Compound  System  Theory  Remark  Result
a-HfO2 with a surface OH coverage of 6.7 per nm²  HfCl4 adsorbed on a full inhibitor layer of butyltrihydroxysilane (bound by Si(nBu)(OH)3 + OH* → SiC4H11O3* + H2O; 4.2 per nm²), 1.19 nm² periodic slab model  transition-state theory on rev-vdW-DF2//r2SCAN+rVV10  not checked against measurements; one patch of a glass that a learned potential made; the reference layer relaxed to a lower form; with estimated vibrations  log10 of the molecular desorption rate constant in s⁻¹ at 150 °C 12.4
bare TiN(100) surface  bis(N,N'-diisopropylacetamidinato)manganese adsorbed on a full inhibitor layer of aniline (bound by aniline → C6H6N* + ½ H2; 4.5 per nm²), 1.78 nm² periodic slab model  transition-state theory on optB88-vdW//r2SCAN+rVV10  not checked against measurements; with estimated vibrations  log10 of the molecular desorption rate constant in s⁻¹ at 150 °C 10.2; log10 of the molecular desorption rate constant in s⁻¹ at 250 °C 12.2